{"compound": "Hg₆Cs₂S₇", "space_group": "P4₂nm", "method": "r2SCAN+rVV10", "electron effective mass [electron masses]": 0.20}
{"compound": "C₁₂H₁₁IN₂S", "space_group": "Cc", "method": "r2SCAN+rVV10", "electron effective mass [electron masses]": 6.40}
{"compound": "TiCr₄La₄BaO₁₅", "space_group": "C2/c", "method": "r2SCAN+U", "electron effective mass [electron masses]": 3.80}
{"compound": "ScZnKS₃", "space_group": "Cmcm", "method": "DFT-r2SCAN", "electron effective mass [electron masses]": 1.10}
{"compound": "C₇H₃N₂O₆Rb", "space_group": "C2/c", "method": "r2SCAN+rVV10", "electron effective mass [electron masses]": 3.40}
{"compound": "Co₂AgF₁₂", "space_group": "P-1", "method": "r2SCAN+U+rVV10", "electron effective mass [electron masses]": 3.90}
{"compound": "K₂MnCl₄·2H₂O", "space_group": "I-42m", "method": "r2SCAN+U", "electron effective mass [electron masses]": 0.42}
{"compound": "Pu₂LiRbSe₄", "space_group": "Cmcm", "method": "r2SCAN+rVV10", "electron effective mass [electron masses]": 13.00}
{"compound": "CrPdCs₂S₄", "space_group": "Fddd", "method": "r2SCAN+rVV10", "electron effective mass [electron masses]": 5.40}
{"compound": "MnMgCl₄", "space_group": "R-3m", "method": "r2SCAN+U+rVV10", "electron effective mass [electron masses]": 1.80}
{"compound": "La4Mn3TiO12", "space_group": "P-1", "method": "r2SCAN+U", "electron effective mass [electron masses]": 0.89}
{"compound": "MoF₆", "space_group": "Pnma", "method": "r2SCAN+rVV10", "electron effective mass [electron masses]": 16.00}
{"compound": "ZnLiKO₂", "space_group": "C2/m", "method": "DFT-r2SCAN", "electron effective mass [electron masses]": 0.41}
{"compound": "HgMg₃S₄", "space_group": "P-43m", "method": "DFT-r2SCAN", "electron effective mass [electron masses]": 0.24}
{"compound": "HoNd₂Cs₃Te₆", "space_group": "C2/m", "method": "r2SCAN+rVV10", "electron effective mass [electron masses]": 0.47}
{"compound": "RaSrCaMoO6", "space_group": "F-43m", "method": "DFT-r2SCAN", "electron effective mass [electron masses]": 0.95}